monoclinic Ca2N3Nb(001) surface (C2/c), 10.5 Å film by vdW-DF3-opt2 → electron affinity (EA) 2.3 eV
rock salt lithium iodide(110) surface, 10.5 Å film by r2SCAN+rVV10 → electron affinity (EA) 1.8 eV; vs lab value: LiI (Fm-3m): electron affinity = 1.4 eV
In2Ga4Te5Se, neutral Se-on-Te antisite (site 5 of 5) in a sheet, 36-atom cell by EV93 (remark: doubtful) → electron affinity (EA) 3.1 eV
orthorhombic As2Ca2Cd(110) surface (Cmc21), 12.4 Å film by HSE06 → electron affinity (EA) 2.3 eV
Rb2AgAuH6 (I4/mmm), (100) surface, 5.8 Å film by MS-PBEl → electron affinity (EA) 1.5 eV
rhombohedral ScI3 (scandium triiodide) (R-3), 2D sheet, 2 layers by rVV10 → electron affinity (EA) 4.3 eV
monoclinic AsGa4N2P(010) surface (Cm), 8.8 Å film by r2SCAN → electron affinity (EA) 4.5 eV
rhombohedral Cd2MgS4Zn(11-20) surface (R3m), 4.0 Å film by HSE06 → electron affinity (EA) 3.4 eV
HfTi2GeO8 (Immm), (001) surface, 9.8 Å film by BEEF-vdW → electron affinity (EA) 5.7 eV
Mo3S2Se4, sheet by HSE06 (remark: doubtful) → electron affinity (EA) 3.6 eV
orthorhombic BaMg2S3(010) surface (Immm), 12.9 Å film by r2SCAN → electron affinity (EA) 2.7 eV
monoclinic CdHgS3Zn(100) surface (P21), 12.0 Å film by r2SCAN → electron affinity (EA) 4.3 eV
Cd3Hg2SeTe4 (R3m), (11-20) surface, 9.1 Å film by r2SCAN+D3(BJ)-ATM → electron affinity (EA) 4.0 eV
SrHN (Cmcm), (001) surface, 13.6 Å film by HISS → electron affinity (EA) 1.0 eV
tetragonal ordered Ba0.5Ca0.5Te2(100) surface (P4/nbm), 13.8 Å film by LDA → electron affinity (EA) 3.7 eV
trigonal ordered In0.75Al0.25Sb(11-20) surface (P3m1), 6.8 Å film by PBEsol → electron affinity (EA) 4.4 eV
BaTiF6, (11-20) film, about 7 Å thick, with H for the outermost F by N12-SX → electron affinity (EA) 3.0 eV
hexagonal barium dibromide(10-10) surface, 21.9 Å film by PBEsol → electron affinity (EA) 2.7 eV
trigonal BaMnO6W(11-20) surface (P312), 7.6 Å film by PBEsol → electron affinity (EA) 4.8 eV
Bi3AsSe3 (P21/m), (010) surface, 10.5 Å film by PBEsol → electron affinity (EA) 4.6 eV
monoclinic HLuOSe(100) surface (P21/m), 15.2 Å film by r2SCAN → electron affinity (EA) 2.7 eV
Pb3SnSSe3 (Cm), (010) surface, 6.4 Å film by r2SCAN → electron affinity (EA) 3.8 eV
monoclinic Ga3In3Se4Te2 (Cm), 2D sheet, 1 layer by r2SCAN+D4 (remark: doubtful) → electron affinity (EA) 4.0 eV
monoclinic Ag2HgS3SnTe(010) surface (Cm), 16.3 Å film by HISS → electron affinity (EA) 4.9 eV